Crystal & Symmetry & Case & Theory & Effective mass of electrons [m₀] \\
\hline
PtSeTe & - & 2D sheet & DFT (PBEsol) & 0.91 \\
ZrSSe & No. 156 & 2D sheet, 2-layer & PBE+D3(BJ) & 0.42 \\